LaThPbSb (Pmm2) by DFT (PBEsol) → D_calc 8.81 g/cm^3, D(EF) 0.31 per eV per atom
MgTl₂Cl₄ (I4/mmm, tetragonal) by r2SCAN meta-GGA → D_calc 4.88 g/cm^3, E_hull (compound itself excluded from the hull) -1 meV/atom
sodium hexafluoroplumbate (P4₂/mnm, tetragonal) by r²SCAN+rVV10 → D_calc 4.65 g/cm^3, E_hull (compound itself excluded from the hull) -37 meV/atom, energy of cohesion 3.77 eV atom⁻¹
Ca2MgO2Br2 (P3m1) by r²SCAN+rVV10 → D_calc 3.57 g/cm^3, E_hull (compound itself excluded from the hull) 400 meV/atom, energy of cohesion 4.52 eV atom⁻¹
delafossite copper aluminum oxide (R-3m, rhombohedral) by r²SCAN+rVV10 → D_calc 5.18 g/cm^3, E_hull (compound itself excluded from the hull) -24 meV/atom, energy of cohesion 5.72 eV atom⁻¹ [experiment: density 5.06 g/cm³ (delafossite)]
YCuCl4 (I41/a) by r2SCAN meta-GGA → D_calc 3.70 g/cm^3, E_hull (compound itself excluded from the hull) 33 meV/atom, energy of cohesion 4.11 eV atom⁻¹
defect pyrochlore silver antimonate by r2SCAN meta-GGA → D_calc 6.78 g/cm^3, E_hull (compound itself excluded from the hull) -54 meV/atom, energy of cohesion 3.94 eV atom⁻¹
BaMgGe (P4/nmm) by r2SCAN meta-GGA → D_calc 4.51 g/cm^3, energy of cohesion 3.19 eV atom⁻¹, D(EF) 0.08 per eV per atom [experiment: density 4.56 g/cm³ (anti-PbFCl type, from cell volume, X-ray)]
ScSeI (Pmmn, orthorhombic) by rev-vdW-DF2 → D_calc 4.55 g/cm^3, E_hull (compound itself excluded from the hull) -1 meV/atom
YCsS₂ (R-3m, rhombohedral) by r2SCAN meta-GGA → D_calc 4.07 g/cm^3, E_hull (compound itself excluded from the hull) -89 meV/atom, energy of cohesion 4.82 eV atom⁻¹
Sc₂HCl (P3m1, trigonal) by r2SCAN meta-GGA → D_calc 3.24 g/cm^3, E_hull (compound itself excluded from the hull) 121 meV/atom, energy of cohesion 3.97 eV atom⁻¹, D(EF) 0.26 per eV per atom
UAu2Pb (P63/mmc) by r2SCAN meta-GGA → D_calc 14.57 g/cm^3, E_hull (compound itself excluded from the hull) 34 meV/atom, energy of cohesion 4.11 eV atom⁻¹, D(EF) 0.64 per eV per atom
Pd₆Ge₂P (P3, trigonal) by r2SCAN meta-GGA → D_calc 10.19 g/cm^3, E_hull (compound itself excluded from the hull) 9 meV/atom, energy of cohesion 4.49 eV atom⁻¹, D(EF) 0.18 per eV per atom
CaBaSbH (P4/nmm, tetragonal) by r²SCAN+rVV10 → D_calc 4.58 g/cm^3, E_hull (compound itself excluded from the hull) 4 meV/atom, energy of cohesion 3.47 eV atom⁻¹
Rh₂ScCa (Fm-3m, cubic) by DFT (PBE) → D_calc 6.65 g/cm^3, E_hull (compound itself excluded from the hull) 86 meV/atom, energy of cohesion 4.97 eV atom⁻¹, D(EF) 0.35 per eV per atom
nickel diselenide (P-3m1, trigonal) by r²SCAN+rVV10 → D_calc 6.65 g/cm^3, E_hull (compound itself excluded from the hull) 5 meV/atom, energy of cohesion 3.78 eV atom⁻¹, D(EF) 0.43 per eV per atom [experiment: NiSe2 (pyrite, Pa-3): density 6.792 g/cm³ (powder, X-ray)]